r2SCAN gives RuNiNb$_{6}$ in Pm$\bar{3}$ a Bader partial charge averaged over Nb sites of 0.50 e, a Bader partial charge averaged over Ni sites of -1.21 e and a Bader partial charge averaged over Ru sites of -1.79 e.
r2SCAN+rVV10 predicts that Na$_{2}$KSbCl$_{6}$ in R3 has a Bader partial charge averaged over K sites of 0.87 e, a Bader partial charge averaged over Na sites of 0.88 e, a Bader partial charge averaged over Sb sites of 1.71 e and a Bader partial charge averaged over Cl sites of -0.72 e.
r2SCAN gives NbCo8 in I4/mmm a Bader partial charge averaged over Nb sites of 1.10 e and a Bader partial charge averaged over Co sites of -0.14 e.
r2SCAN predicts that Re$_{2}$RuBa$_{4}$O$_{12}$ in R$\bar{3}$m has a Bader partial charge averaged over Ba sites of 1.63 e, a Bader partial charge averaged over Ru sites of 1.50 e, a Bader partial charge averaged over Re sites of 2.94 e and a Bader partial charge averaged over O sites of -1.16 e.
r2SCAN+U gives KCr4O8 in I4/m a Bader partial charge averaged over K sites of 0.88 e, a Bader partial charge averaged over Cr sites of 2.02 e and a Bader partial charge averaged over O sites of -1.12 e.
r2SCAN+rVV10 predicts that C6H9Cl3O in P21/c has a Bader partial charge averaged over C sites of 0.22 e, a Bader partial charge averaged over H sites of 0.05 e, a Bader partial charge averaged over O sites of -1.23 e and a Bader partial charge averaged over Cl sites of -0.19 e.
r2SCAN+rVV10 predicts that ScAlSe3 in Ama2 has a Bader partial charge averaged over Sc sites of 1.82 e, a Bader partial charge averaged over Al sites of 2.23 e and a Bader partial charge averaged over Se sites of -1.35 e.
r2SCAN predicts that Sn$_{6}$Ir$_{4}$Y in I$\bar{4}$2m has a Bader partial charge averaged over Y sites of 1.80 e, a Bader partial charge averaged over Ir sites of -1.26 e and a Bader partial charge averaged over Sn sites of 0.54 e.
r2SCAN gives Mn$_{6}$MgSi$_{6}$ in P6/mmm a Bader partial charge averaged over Mg sites of 1.66 e, a Bader partial charge averaged over Mn sites of 0.15 e and a Bader partial charge averaged over Si sites of -0.43 e.
r2SCAN predicts that ZrCuNaS$_{3}$ in Cmcm has a Bader partial charge averaged over Na sites of 0.89 e, a Bader partial charge averaged over Cu sites of 0.43 e, a Bader partial charge averaged over Zr sites of 2.16 e and a Bader partial charge averaged over S sites of -1.16 e.
r2SCAN gives ordered LaPtSb$_{0.5}$P$_{0.5}$ in P3m1 a Bader partial charge averaged over La sites of 1.69 e, a Bader partial charge averaged over Pt sites of -1.13 e, a Bader partial charge averaged over Sb sites of -0.28 e and a Bader partial charge averaged over P sites of -0.84 e.
r2SCAN predicts that Cu$_{3}$AsSe$_{4}$ in P$\bar{4}$3m has a Bader partial charge averaged over Cu sites of 0.45 e, a Bader partial charge averaged over As sites of 0.56 e and a Bader partial charge averaged over Se sites of -0.48 e.
r2SCAN predicts that Pd$_{3}$Mg in Pmmn has a Bader partial charge averaged over Mg sites of 1.61 e and a Bader partial charge averaged over Pd sites of -0.54 e.
r2SCAN+rVV10 gives YbPrSe$_{3}$ in Cmcm a Bader partial charge averaged over Pr sites of 1.88 e, a Bader partial charge averaged over Yb sites of 1.74 e and a Bader partial charge averaged over Se sites of -1.21 e.
r2SCAN+rVV10 predicts that C13H18N2O3Sn in P-1 has a Bader partial charge averaged over N sites of -0.91 e, a Bader partial charge averaged over H sites of 0.04 e, a Bader partial charge averaged over Sn sites of 1.99 e, a Bader partial charge averaged over C sites of 0.22 e and a Bader partial charge averaged over O sites of -1.24 e.
r2SCAN predicts that barium indium fluoride (BaInF5) in C2/c, #15 has a Bader partial charge averaged over Ba sites of 1.76 e, a Bader partial charge averaged over In sites of 2.21 e and a Bader partial charge averaged over F sites of -0.79 e.